- EuGeS3 in P-1: r2SCAN+rVV10 per-atom electron population of the occupied Eu(5d) states 1.3, per-atom electron population of the occupied Eu(4f) states 6.9, occupied Eu 4f band center relative to the valence band maximum -0.15 eV, per-atom electron population of the occupied Ge(4s) states 1.2, occupied Ge 4s band center relative to the valence band maximum -11.91 eV, per-atom electron population of the occupied Ge(4p) states 2.1
- Rh3CoV2 in Cmmm: r²SCAN per-atom electron population of the occupied V(3d) states 3.8, barycentre of the filled part of the V 3d band referenced to the Fermi energy -2.43 eV, per-atom electron population of the occupied Co(3d) states 7.7, barycentre of the filled part of the Co 3d band referenced to the Fermi energy -2.59 eV, per-atom electron population of the occupied Rh(4d) states 8.3, barycentre of the filled part of the Rh 4d band referenced to the Fermi energy -3.32 eV
- La2AuAl3 in P63/mmc: r²SCAN per-atom electron population of the occupied La(5d) states 2.5, barycentre of the filled part of the La 5d band referenced to the Fermi energy -2.06 eV, per-atom electron population of the occupied La(4f) states 0.2, barycentre of the filled part of the La 4f band referenced to the Fermi energy -1.39 eV, per-atom electron population of the occupied Au(5d) states 9.5, barycentre of the filled part of the Au 5d band referenced to the Fermi energy -5.20 eV
- In2ZnIr2NiZr3 in Amm2: r²SCAN per-atom electron population of the occupied Zn(3d) states 9.9, barycentre of the filled part of the Zn 3d band referenced to the Fermi energy -7.12 eV, per-atom electron population of the occupied In(5s) states 1.1, barycentre of the filled part of the In 5s band referenced to the Fermi energy -6.24 eV, per-atom electron population of the occupied In(5p) states 2.4, barycentre of the filled part of the In 5p band referenced to the Fermi energy -3.06 eV
- Sn4Mg4La3 in Immm: r²SCAN per-atom electron population of the occupied Sn(5p) states 3.6, barycentre of the filled part of the Sn 5p band referenced to the Fermi energy -2.33 eV
- Au4Pd3Mn2 in C2/m: r²SCAN per-atom electron population of the occupied Mn(3d) states 5.4, barycentre of the filled part of the Mn 3d band referenced to the Fermi energy -3.43 eV, per-atom electron population of the occupied Pd(4d) states 9.5, barycentre of the filled part of the Pd 4d band referenced to the Fermi energy -2.64 eV, per-atom electron population of the occupied Au(5d) states 9.7, barycentre of the filled part of the Au 5d band referenced to the Fermi energy -4.58 eV
- PaRbCs2O4 in P2/m: r²SCAN per-atom electron population of the occupied Cs(5p) states 5.9, occupied Cs 5p band center relative to the valence band maximum -8.53 eV, per-atom electron population of the occupied Rb(4p) states 5.9, occupied Rb 4p band center relative to the valence band maximum -9.96 eV, per-atom electron population of the occupied Pa(6d) states 1.7, occupied Pa 6d band center relative to the valence band maximum -2.45 eV
- Rh4Pd3CaO12 in Im-3: r²SCAN per-atom electron population of the occupied Pd(4d) states 8.4, barycentre of the filled part of the Pd 4d band referenced to the Fermi energy -2.24 eV, per-atom electron population of the occupied Rh(4d) states 7.1, barycentre of the filled part of the Rh 4d band referenced to the Fermi energy -3.21 eV, per-atom electron population of the occupied O(2p) states 4.9, barycentre of the filled part of the O 2p band referenced to the Fermi energy -4.32 eV
- GaVTi2 in Ama2: r²SCAN per-atom electron population of the occupied Ti(3d) states 2.9, barycentre of the filled part of the Ti 3d band referenced to the Fermi energy -1.45 eV, per-atom electron population of the occupied V(3d) states 3.9, barycentre of the filled part of the V 3d band referenced to the Fermi energy -1.50 eV, per-atom electron population of the occupied Ga(4s) states 1.2, barycentre of the filled part of the Ga 4s band referenced to the Fermi energy -7.11 eV
- VAsTe4 in C2/m: r2SCAN+rVV10 per-atom electron population of the occupied Te(5s) states 1.9, barycentre of the filled part of the Te 5s band referenced to the Fermi energy -10.93 eV, per-atom electron population of the occupied Te(5p) states 4.2, barycentre of the filled part of the Te 5p band referenced to the Fermi energy -2.57 eV
- 4H-Au in P63/mmc: r²SCAN per-atom electron population of the occupied Au(5d) states 9.8, barycentre of the filled part of the Au 5d band referenced to the Fermi energy -4.26 eV
- Sn3Cu4La2Ge in P-4m2: r²SCAN per-atom electron population of the occupied Ge(4p) states 2.9, barycentre of the filled part of the Ge 4p band referenced to the Fermi energy -3.06 eV
- Ba2Mg(BO3)2 in R-3m: r²SCAN per-atom electron population of the occupied Ba(5p) states 5.9, occupied Ba 5p band center relative to the valence band maximum -10.67 eV, per-atom electron population of the occupied B(2p) states 1.1, occupied B 2p band center relative to the valence band maximum -4.17 eV, per-atom electron population of the occupied O(2p) states 5.2, occupied O 2p band center relative to the valence band maximum -2.51 eV
- C5H12ClNO2 in P21: r2SCAN+rVV10 per-atom electron population of the occupied N(2p) states 3.9, occupied N 2p band center relative to the valence band maximum -6.96 eV, per-atom electron population of the occupied Cl(3p) states 5.7, occupied Cl 3p band center relative to the valence band maximum -0.39 eV
- AgTe2Se in I4mm: r2SCAN+rVV10 per-atom electron population of the occupied Ag(4d) states 9.8, barycentre of the filled part of the Ag 4d band referenced to the Fermi energy -4.49 eV, per-atom electron population of the occupied Te(5s) states 1.9, barycentre of the filled part of the Te 5s band referenced to the Fermi energy -11.62 eV, per-atom electron population of the occupied Te(5p) states 4.1, barycentre of the filled part of the Te 5p band referenced to the Fermi energy -3.49 eV
- Bi2ZnZr3Hf3 in P-62m: r²SCAN per-atom electron population of the occupied Bi(6s) states 1.5, barycentre of the filled part of the Bi 6s band referenced to the Fermi energy -11.85 eV, per-atom electron population of the occupied Bi(6p) states 3.6, barycentre of the filled part of the Bi 6p band referenced to the Fermi energy -3.58 eV
- V5Cr in Cmmm: r²SCAN per-atom electron population of the occupied V(3d) states 4.0, barycentre of the filled part of the V 3d band referenced to the Fermi energy -1.46 eV, per-atom electron population of the occupied Cr(3d) states 5.3, barycentre of the filled part of the Cr 3d band referenced to the Fermi energy -1.59 eV
- Ba2PdCu3Ge4 in P-4m2: r²SCAN per-atom electron population of the occupied Ba(5p) states 6.0, barycentre of the filled part of the Ba 5p band referenced to the Fermi energy -13.17 eV, per-atom electron population of the occupied Pd(4d) states 9.3, barycentre of the filled part of the Pd 4d band referenced to the Fermi energy -3.41 eV, per-atom electron population of the occupied Cu(3d) states 9.7, barycentre of the filled part of the Cu 3d band referenced to the Fermi energy -3.13 eV
- TcCs2OBr5 in I4mm: r2SCAN+rVV10 per-atom electron population of the occupied Cs(5p) states 6.0, occupied Cs 5p band center relative to the valence band maximum -7.30 eV, per-atom electron population of the occupied Tc(4d) states 5.1, occupied Tc 4d band center relative to the valence band maximum -3.74 eV, per-atom electron population of the occupied O(2p) states 4.4, occupied O 2p band center relative to the valence band maximum -5.62 eV
- InNi5Si in P4/mmm: r²SCAN per-atom electron population of the occupied Si(3p) states 3.2, barycentre of the filled part of the Si 3p band referenced to the Fermi energy -4.11 eV
- Y2S2BrCl in Pmm2: r2SCAN+rVV10 per-atom electron population of the occupied Y(4d) states 1.7, per-atom electron population of the occupied S(3p) states 4.8, occupied S 3p band center relative to the valence band maximum -1.43 eV, per-atom electron population of the occupied Br(4p) states 5.4, occupied Br 4p band center relative to the valence band maximum -1.72 eV, per-atom electron population of the occupied Cl(3p) states 5.4
- C13H17BrO3 in P21: r2SCAN+rVV10 per-atom electron population of the occupied Br(4p) states 5.0, occupied Br 4p band center relative to the valence band maximum -2.67 eV
- TeS2 in Pbcn: r2SCAN+rVV10 per-atom electron population of the occupied Te(5s) states 1.9, occupied Te 5s band center relative to the valence band maximum -11.47 eV, per-atom electron population of the occupied Te(5p) states 3.1, per-atom electron population of the occupied S(3p) states 4.5, occupied S 3p band center relative to the valence band maximum -2.21 eV
- InZn3Au4Ba2 in P-4m2: r²SCAN per-atom electron population of the occupied Ba(5p) states 6.0, barycentre of the filled part of the Ba 5p band referenced to the Fermi energy -13.77 eV, per-atom electron population of the occupied Au(5d) states 9.8, barycentre of the filled part of the Au 5d band referenced to the Fermi energy -4.69 eV, per-atom electron population of the occupied Zn(3d) states 10, barycentre of the filled part of the Zn 3d band referenced to the Fermi energy -7.45 eV
- BiPd6Sb2 in P-62m: r²SCAN per-atom electron population of the occupied Pd(4d) states 9.4, barycentre of the filled part of the Pd 4d band referenced to the Fermi energy -3.17 eV, per-atom electron population of the occupied Bi(6s) states 1.7, barycentre of the filled part of the Bi 6s band referenced to the Fermi energy -11.70 eV, per-atom electron population of the occupied Bi(6p) states 3.2, barycentre of the filled part of the Bi 6p band referenced to the Fermi energy -4.31 eV
- Hf4Sc2C3S3 in C2/c: r²SCAN per-atom electron population of the occupied Sc(3d) states 1.8, barycentre of the filled part of the Sc 3d band referenced to the Fermi energy -3.25 eV, per-atom electron population of the occupied Hf(5d) states 2.9, per-atom electron population of the occupied C(2p) states 3.4, barycentre of the filled part of the C 2p band referenced to the Fermi energy -3.27 eV, per-atom electron population of the occupied S(3p) states 4.7
- CaHo2S4 in Pnma: r²SCAN per-atom electron population of the occupied Ho(5d) states 1.8, per-atom electron population of the occupied S(3p) states 4.9, occupied S 3p band center relative to the valence band maximum -1.93 eV
- AuSb3Se3 in P21/m: r2SCAN+rVV10 per-atom electron population of the occupied Se(4p) states 4.4, barycentre of the filled part of the Se 4p band referenced to the Fermi energy -2.90 eV
- NbFrS3 in Pnma: r2SCAN+rVV10 per-atom electron population of the occupied Nb(4d) states 3.8, per-atom electron population of the occupied S(3p) states 4.6, occupied S 3p band center relative to the valence band maximum -1.81 eV
- Ni2LaSb2 in P4/nmm: r²SCAN per-atom electron population of the occupied Sb(5s) states 1.6, barycentre of the filled part of the Sb 5s band referenced to the Fermi energy -10.02 eV, per-atom electron population of the occupied Sb(5p) states 3.5, barycentre of the filled part of the Sb 5p band referenced to the Fermi energy -3.75 eV
- SrBiMn2O6 in I4mm: r2SCAN+U per-atom electron population of the occupied Bi(6s) states 1.8, barycentre of the filled part of the Bi 6s band referenced to the Fermi energy -9.47 eV, per-atom electron population of the occupied Bi(6p) states 1.3, barycentre of the filled part of the Bi 6p band referenced to the Fermi energy -4.32 eV, per-atom electron population of the occupied Mn(3d) states 4.8, barycentre of the filled part of the Mn 3d band referenced to the Fermi energy -4.39 eV
- AuNiLa2 in Pmn21: r²SCAN per-atom electron population of the occupied La(5d) states 2.3, barycentre of the filled part of the La 5d band referenced to the Fermi energy -1.96 eV, per-atom electron population of the occupied La(4f) states 0.2, barycentre of the filled part of the La 4f band referenced to the Fermi energy -1.78 eV, per-atom electron population of the occupied Ni(3d) states 8.9, barycentre of the filled part of the Ni 3d band referenced to the Fermi energy -1.63 eV